Computed values

Formula & Space group & System & Functional & Remark & Result \\
\hline
silicon (Si) & Fd$\bar{3}$m & Si vacancy in the core of an undissociated 60° dislocation, Burgers vector 1/2⟨110⟩, line along ⟨110⟩, glide plane (111), core structure: glide set, with a 5/7 ring and its core atoms paired along the line, one defect per 15.4 Å of line & HSE06 on r²SCAN geometries & the same calculation in r2SCAN missed its lab check & binding energy to the dislocation (positive if they attract, charge 0) 3.64 eV \\
germanium (Ge) & Fd$\bar{3}$m & Cu on an interstitial site at the Shockley partial with a 90° angle between Burgers vector and dislocation line, Burgers vector 1/6⟨112⟩, line along ⟨110⟩, glide plane (111), core structure: glide set, with the double-period reconstruction, one defect per 16.1 Å of line & r2SCAN meta-GGA & this method missed its lab check in Si & binding energy to the dislocation (positive if they attract, Fermi level at mid-gap, charge -1 at the core and +1 in the bulk) 0.49 eV; binding energy to the dislocation (positive if they attract, charge +1) 0.46 eV \\
silicon carbide (SiC) & P6$_{3}$mc & H_i at a pure-edge threading dislocation with b = 1/3⟨11-20⟩, 4H, Burgers vector b = 1/3⟨11-20⟩, dislocation line ∥ [0001], (1$\bar{1}$00) glide plane, most stable core found, one defect every 10.1 Å along the dislocation & dielectric-dependent r²SCAN hybrid on r²SCAN geometries & the same calculation in r2SCAN missed its lab check in Si; may not be converged with the cell's size; a better reconstructed core would probably bind less & binding energy to the dislocation (positive if they attract, Fermi level at mid-gap, charge -1 at the core and +1 in the bulk) 3.82 eV \\
GaAs & F-43m & Si on As's site at the As core of the Frank partial of vacancy type, Burgers vector 1/3⟨111⟩, line along ⟨110⟩, fault plane (111), lowest core structure found, one defect per 16.0 Å of line & HSE06 on r²SCAN geometries & the same calculation in r2SCAN missed its lab check in Si; includes the potential of a charged line, which depends on the cell & binding energy to the dislocation (positive if they attract, charge -1) 0.58 eV \\
tungsten (W) & Im$\bar{3}$m & S_W at the 1/2⟨111⟩ screw dislocation, 1/2⟨111⟩ dislocation, line along ⟨111⟩, one defect every 8.2 Å along the dislocation & RPBE on PBEsol geometries & the same calculation in r2SCAN missed its lab check & binding energy to the dislocation (positive if they attract) 1.12 eV \\
Mo & Im-3m & Ta on Mo's site at the 1/2⟨111⟩ 71° mixed dislocation, Burgers vector 1/2⟨111⟩, line along ⟨111⟩, glide plane (110), one defect per 8.1 Å of line & DFT (PBEsol) & the same calculation in r2SCAN missed its lab check in other metals & binding energy to the dislocation (positive if they attract) 0.17 eV \\
Rh & Fm-3m & Ti on Rh's site at the 1/2⟨110⟩ edge dislocation, Burgers vector 1/2⟨110⟩, line along ⟨112⟩, glide plane (111), one defect per 9.3 Å of line & DFT (PBEsol) & the same calculation in r2SCAN missed its lab check in other metals & binding energy to the dislocation (positive if they attract) 0.31 eV \\
gallium nitride (GaN) & P6$_{3}$mc & aluminum on the gallium sublattice at a threading edge dislocation with b = 1/3⟨11-20⟩, Burgers vector 1/3⟨11-20⟩, line along [0001], glide plane (1-100), core structure: 8 ring, one defect per 10.4 Å of line & HSE06 on r²SCAN geometries & the same calculation in r2SCAN missed its lab check in Si; the clean core has a lower form, which was corrected for; the core shifts or is rebuilt, so it depends on the defects' spacing & binding energy to the dislocation (positive if they attract, Fermi level 0.65 eV above the valence band) 0.23 eV; binding energy to the dislocation (positive if they attract, Fermi level 2.84 eV above the valence band) 0.37 eV \\